Calculated properties

## NiAgCu2In2 (P3m1), (11-20) surface, 8.8 Å film
DFT (PBEsol) results
work function: 4.5 eV

## Mg2HfZn3(101) (P4/mmm, No. 123), d_slab = 12.0 Å
HSE06 hybrid DFT results
work function: 4.0 eV

## Ta4Rh5In(110) (P4/mmm, No. 123), d_slab = 4.1 Å
HSE12s results
work function: 4.3 eV

## Ta2NbW5(100) (I4/mmm, No. 139), d_slab = 6.8 Å
HSE12s results
work function: 4.9 eV

## Sc5In2Al(100) (I4/mmm, No. 139), d_slab = 11.1 Å
HSE06 hybrid DFT results
work function: 3.6 eV

## Ag2Cu3, (101) surface slab, roughly 8 Å in thickness, outermost Ag sites occupied by Ti
HSE12 results
remark: doubtful
work function: 4.1 eV

## Co4AgSe8 (F-43m), (001) surface, 5.0 Å film
HSE06 hybrid DFT results
work function: 5.3 eV

## NbV2C2(11-20) (R-3m, No. 166), d_slab = 10.5 Å
vdW-DF2 results
work function: 4.2 eV

## Rh4InSe8(001) (F-43m, No. 216), d_slab = 5.3 Å
DFT-LDA results
work function: 5.1 eV

## Ir2Co3Ag(11-20) (P3m1, No. 156), d_slab = 6.6 Å
DFT (PBEsol) results
work function: 4.7 eV

## MgSc2Au4In, (11-20) surface slab, approx. thickness: 12 Å, orientation: {110} (parent cubic basis)
r2SCAN meta-GGA results
work function: 4.0 eV

## Eu3Bi2S4F4 (I4/mmm, No. 139), 2D sheet, 2-layer stack
r2SCAN+D3(BJ) results
work function: 3.1 eV

## Sc4Co2Cu(10-11) (R-3m, No. 166), d_slab = 11.2 Å
HSE06 hybrid DFT results
work function: 3.0 eV

## Heusler HfNi2Al(110), d_slab = 10.6 Å
TM results
work function: 4.2 eV

## HfZrAg (I4mm), (100) surface, 4.8 Å film
HSE06 hybrid DFT results
work function: 3.6 eV

## MoNi2, (001) surface slab, roughly 11 Å in thickness, outermost Ni sites occupied by Pt
DFT (PBEsol) results
work function: 4.8 eV

## Sr2MgZn (P4/mmm), (110) surface, 11.0 Å film
r2SCAN+SOC results
work function: 2.6 eV

## TiMoC, (110) surface slab, thickness ≈ 8 Å
MVS results
work function: 3.3 eV

## Sc2Sb(101) (P4/nmm, No. 129), d_slab = 11.0 Å
r2SCAN meta-GGA results
work function: 2.8 eV

## Ag2TeI4(100) (I4/m, No. 87), d_slab = 4.0 Å
WC results
work function: 5.5 eV

## BaAu2AgGa(100) (I-4m2, No. 119), d_slab = 6.7 Å
r2SCAN meta-GGA results
work function: 3.5 eV

## Ti4Pd (I4/mmm), (001) surface, 8.5 Å film
DFT (PBEsol) results
work function: 3.6 eV

## Mn2NiAl3(110) (P4/mmm, No. 123), d_slab = 3.9 Å
WC results
work function: 4.2 eV

## PtZn3, (100) surface slab, roughly 8 Å in thickness, outermost Pt sites occupied by Pd
TM results
remark: doubtful
work function: 4.5 eV